DFT results

compound  space group  system  functional  remark  result
clean Si(001)-2×1 at an in-plane strain of −1.5%  -  reaction As (adatom) + Si (top layer) → As (top layer) + Si (adatom) (an adatom's exchange into the top layer), 2.29 nm² cell  HSE06-D3(BJ)//r²SCAN+rVV10  not checked against measurements  net energy change on reaction, ΔE 0.22 eV; reaction energy to the product at the most stable site found -0.39 eV
intermediate in the aqueous oxidation of the Ga-Sb bond of GaCl2(H2O)-SbH2 (a cluster model of GaSb) by H2O2  -  3 further explicit waters, etchant at 1 mol/L, multistep oxidation; at this point: with the bond whole and no new group other than water on the metal after the oxidant has split  B3LYP-D4/C-PCM  -  distance between the central Ga and the leaving Sb 2.707 Å
alpha-germanium selenide  Pnma  magnesium dopant on a germanium site (Mg_Ge), with the pure elements as reservoirs  r²SCAN+rVV10 with HSE06 band edges  not checked against measurements  formation energy (EF = Eg/2) -1.61 eV; ground-state defect charge for EF − EV = Eg/2 0.00 e
InGaZnO4 in the amorphous phase  -  In atom (bonded to 6 O; 3.63 Å from the defect) at interstitial H (charge +1; as a hydroxyl; nearest metals In at 2.6 Å, In at 2.7 Å, Ga at 3.0 Å, Ga at 3.0 Å and Zn at 3.4 Å)  LAK on r²SCAN geometries  such values missed their lab check, which had only other elements; a learned potential made the glass  ¹¹⁵In quadrupolar coupling constant C_Q -119 MHz